- As diffusion along the coincidence interface of Rh(111) with Ti-terminated TiN(111), matched at 16:13 surface cells, rotated by 13.9°, TiN strained by -0.4% and -0.4%: RPBE (remark: the same calculation in r2SCAN missed its lab check; an idealized interface) energy of As in the substitutional position above its ground-state configuration there 0.00 eV, substitutional arsenic–rhodium vacancy pair energy relative to the most stable arsenic state there 1.08 eV